{"formula": "monoclinic hafnium(IV) oxide", "case": "yttrium–silicon complex (Y_Hf–Si_Hf), charge 0, spin 1/2, about C1 symmetry, nucleus: Hf with 7 O at 2.02 to 2.32 Å, 2.12 Å from the atom with the most spin", "xc": "PBEsol on HSE06 geometries", "remark": "a lower, rearranged state exists", "net unpaired spin inside the atomic Voronoi polyhedron [electrons]": 0.000}